Simulation summary

* TaNb4C5 (R-3m), on the lattice of TaNb4N5: r2SCAN computed band gap 0.00 eV
* tetragonal PbTiO3 (P4mm), +2% biaxial strain in the (001) plane: GW (G0W0@PBE) computed band gap 3.32 eV